Simulation summary

Pb2CdSnTe4 (space group P4mm), P4mm order with 29% unlike pairs by r2SCAN → unit cell dimension a 4.538 Å, lattice parameter c 12.69 Å, calculated density 7.346 g cm⁻³, ⟨d_NN⟩ 3.085 Å
Fe2Sb3 (space group R-3c), +1.5% biaxial strain in the (0001) plane by PBEsol → unit cell dimension a 6.456 Å, lattice parameter c 15.77 Å, calculated density 8.347 g cm⁻³, ⟨d_NN⟩ 2.512 Å, shortest Fe nearest-neighbour distance 2.512 Å, (0001) out-of-plane strain -1.694 %